Calculated properties

Within harmonic transition-state theory on rev-vdW-DF2, on Ru(10-11), the step Ru(CH3NC(CH2)NCH3)(a) → Ru(a) + CH3NC(CH2)NCH3(a) (remark: this method missed its lab check on barriers) is found to have a log10(kf/s⁻¹) at 200 °C of 5.3, a log10(kf/s⁻¹) at 300 °C of 6.7, a log10(kf/s⁻¹) at 400 °C of 7.6 and a log10(k_rev/s⁻¹) at 300 °C, per site at unit coverages of 5.1. the reaction Ti(NH)Cl3* → TiCl3* + NH* on N/Ti-terminated TiN(100) was studied in harmonic transition-state theory on r2SCAN+rVV10//rev-vdW-DF2 (remark: the same calculation in rev-vdW-DF2 missed its lab check on barriers), where its log10(kf/s⁻¹) at 200 °C equals -15.2, its log10(kf/s⁻¹) at 300 °C equals -10.3, its log10(kf/s⁻¹) at 400 °C equals -6.8 and its log10(k_rev/s⁻¹) at 300 °C, per site at unit coverages equals 6.0. the cyclo[CH2CH2CH2CHCH](a) → cyclo[CH2CH2CHCHCH](a) + H(a) step on a NiSi2(111) slab with Si termination was studied in harmonic transition-state theory on optB88-vdW//rev-vdW-DF2 (remark: the same calculation in rev-vdW-DF2 missed its lab check on barriers), where its log10(kf/s⁻¹) at 200 °C equals 3.9, its log10(kf/s⁻¹) at 300 °C equals 5.6, its log10(kf/s⁻¹) at 400 °C equals 6.9, its log10(k_rev/s⁻¹) at 300 °C, per site at unit coverages equals 6.5 and its base-10 logarithm of the reactive sticking coefficient at 300 °C equals -2.0. Within harmonic transition-state theory on rev-vdW-DF2, CCCC(CF)O_ads → CCCC(C)O_ads + F_ads on aluminum-terminated theta-phase CuAl2(001) (remark: this method missed its lab check on barriers; the surface itself rearranges) is found to have a log10(kf/s⁻¹) at 200 °C of 12.9, a log10(kf/s⁻¹) at 300 °C of 13.0, a log10(kf/s⁻¹) at 400 °C of 13.1 and a log10(k_rev/s⁻¹) at 300 °C, per site at unit coverages of -6.3. the elementary step Al(N(CH3)2)(CH3)2* → Al(CH3)2* + N(CH3)2* over γ-TiAl(110) with Al termination was studied in harmonic transition-state theory on optB88-vdW//rev-vdW-DF2 (remark: the same calculation in rev-vdW-DF2 missed its lab check on barriers; further bonds break past the saddle), where its log10(kf/s⁻¹) at 200 °C equals 6.5, its log10(kf/s⁻¹) at 300 °C equals 7.8, its log10(kf/s⁻¹) at 400 °C equals 8.7, its log10(k_rev/s⁻¹) at 300 °C, per site at unit coverages equals 9.3 and its base-10 logarithm of the reactive sticking coefficient at 300 °C equals 0.0. Within harmonic transition-state theory on rev-vdW-DF2, the surface reaction NO* → N* + O* on the Si-terminated MnP-type RhSi(011) surface (axes b < a < c) (remark: this method missed its lab check on barriers) is found to have a log10(kf/s⁻¹) at 200 °C of 9.4, a log10(kf/s⁻¹) at 300 °C of 10.1, a log10(kf/s⁻¹) at 400 °C of 10.5 and a log10(k_rev/s⁻¹) at 300 °C, per site at unit coverages of -0.1. the reaction Mo(cyclo[CCHCHCHCH])(Cp)* → Mo(Cp)* + cyclo[CCHCHCHCH]* on Si-terminated tetragonal MoSi2(112) was studied in harmonic transition-state theory on r2SCAN+rVV10//rev-vdW-DF2 (remark: the same calculation in rev-vdW-DF2 missed its lab check on barriers), where its log10(kf/s⁻¹) at 200 °C equals 7.9, its log10(kf/s⁻¹) at 300 °C equals 9.0, its log10(kf/s⁻¹) at 400 °C equals 9.7 and its log10(k_rev/s⁻¹) at 300 °C, per site at unit coverages equals -1.1. the reaction CH3CHCH* → CH3CCH* + H* on Hf/N-terminated HfN(100) was studied in harmonic transition-state theory on r2SCAN+rVV10//rev-vdW-DF2 (remark: the same calculation in rev-vdW-DF2 missed its lab check on barriers; the program warned about an electronic state), where its log10(kf/s⁻¹) at 200 °C equals 4.7, its log10(kf/s⁻¹) at 300 °C equals 6.0, its log10(kf/s⁻¹) at 400 °C equals 7.0 and its log10(k_rev/s⁻¹) at 300 °C, per site at unit coverages equals 5.9.